Calculated properties

[PBEsol] Bi2Mg2O7 in C2/m, No. 12, on the lattice of Mg2V2O7: lowest q = 0 optical phonon frequency ν_opt (minus sign if imaginary) = -193.7 1/cm
[PBEsol] TiW4 in R-3m: average volume per atom = 15.6 A^3/atom